First-principles data

compound  space group  case  functional  result
GeNi4Si3  No. 31  (100) slab, 8.3 Å thick layer  PBEsol  DOS near EF (about ±0.2 eV) 0.412 states/eV per atom
I6K2ScTl  No. 146  substitutional selenium impurity at the iodine site (site 2 of 2), 1 in every 24 substituted  LDA  computed max. energy gap near EF 1.444 eV; computed gap between the highest occupied and lowest unoccupied levels 0.464 eV
AsAuN2Ti4  No. 187  -  SevenNet-l3i5 (machine-learned potential)  modulus of rigidity (Hill average) 56.40 GPa; Hill Young's modulus EH 149.3 GPa; elastic constant C11 221.9 GPa; elastic constant C12 87.62 GPa; elastic constant C13 112.5 GPa; elastic constant C33 202.6 GPa
As4In5Sb  No. 82  -  HSE06  computed band gap Eg 0.3 eV
barium titanate (BaTiO3)  No. 11  (001) slab, 12.6 Å thick layer  HSE06  ionisation energy 6.1 eV
CoNi2  -  film with its surfaces parallel to the (0001) planes, film thickness ~12 Å, {111}-oriented with respect to the parent cubic axes  PBEsol+DMFT  maximum PM-phase persistent d-shell moment 1.020 Bohr magnetons; max. d-shell μ_inst 1.668 Bohr magnetons; quasiparticle mass enhancement 2.573
MoPd5  Cmmm  -  r²SCAN+D3(BJ)-ATM  DOS near EF (about ±0.4 eV) 0.870 states/eV per atom
cation-ordered rock-salt lithium orthoniobate  -  substitutional tin impurity at the niobium site, 1 in every 4 substituted  r2SCAN  a 8.420 Å; doped-site bond distance d_avg, averaged over the 3 nearest neighbours 2.018 Å; relative change in mean atomic volume 1.229 %